Computed values

formula  space group  functional  result
hexagonal IrLaGe  #187  HSE06  lowest optical phonon at the zone centre (negative if imaginary) 60.45 cm⁻¹
cubic ZnNiRuZr  #216  r²SCAN  formation energy -0.39 eV/atom